Formula, Symmetry, Method, Stiffness matrix element C44 [GPa], Polycrystalline Poisson's ratio ν (Hill average), Longitudinal sound speed in the polycrystalline material [km/s], Transverse sound velocity v_t of the polycrystalline aggregate [km/s], Debye temperature from elastic constants [K]
CuPt4Ag3, P3m1, MACE-MPA-0 (machine-learned potential), 26.73, 0.374, 3.681, 1.652, 220.0